With PBEsol on r2SCAN geometries, we obtain for substitutional Bi on the Ta site in amorphous Ta50N32O18 (mean over sites) (remark: not checked against measurements; a learned potential made the glass; some hops differ from the host atom's; only 2 sites gave a value; sites were chosen for an easy hop of the host's atom) a solute–vacancy binding energy for an adjacent Ta vacancy (positive = attraction) of 0.12 eV.